GGA-PBEsol predicts that a (11-20)-oriented surface of trigonal CdHg2S3 (cadmium mercury sulfide) in P3m1, no. 156 (6.2 Å thick film) has an ionization potential of 5.61 eV.
GGA-PBE gives a two-dimensional crystal of ordered SnPtSe1.5S2.5 (remark: doubtful) an ionization potential of 5.69 eV.
GGA-PBEsol predicts that a (110)-oriented surface of tetragonal Sc2InN3 (scandium indium nitride) in I4/mmm, no. 139 (6.8 Å thick film) has an ionization potential of 4.13 eV.
HSE06@PBE predicts that a (010)-oriented surface of monoclinic ordered Hf0.5Zr0.5O2 in P21/m, no. 11 (5.4 Å thick film) has an ionization potential of 7.77 eV.
r2SCAN meta-GGA predicts that a (010)-oriented surface of monoclinic LaCu2InO4 (lanthanum copper indium oxide) in C2/m, no. 12 (3.6 Å thick film) has an ionization potential of 4.95 eV.
r2SCAN meta-GGA predicts that a (100)-oriented surface of tetragonal ordered PbS0.5Se0.5 in P4/nmm, no. 129 (8.6 Å thick film) has an ionization potential of 4.69 eV.
GGA-PBE gives a (001)-oriented surface of tetragonal scheelite BiVO4 in I41/a, no. 88 (11.6 Å thick film) an ionization potential of 6.99 eV.
DFT-LDA gives a two-dimensional crystal of trigonal Sn2GeSe6 in P-31m, no. 162 (number of layers: 1) an ionization potential of 6.04 eV.
GGA-PBEsol gives a (100)-oriented surface of orthorhombic ordered Zr0.5Ti0.5O2 in Pmn21, no. 31 (5.8 Å thick film) an ionization potential of 7.55 eV.
In experiments on the (110) surface of ZnSe (F-43m), the ionisation energy is 6.82 eV ((110) face, photothreshold). GGA-PBEsol predicts that the (110) surface of zinc-blende ZnSe in F-43m (10.0 Å film) has an ionization potential of 5.66 eV.
GGA-PBE gives a (010)-oriented surface of monoclinic In2AlPAs2 in Cm, no. 8 (6.2 Å thick film) an ionization potential of 5.14 eV.
rev-vdW-DF2 gives a sheet of Hf2PS2Cl in Pm (1 layer) (remark: doubtful) an ionization potential of 5.58 eV.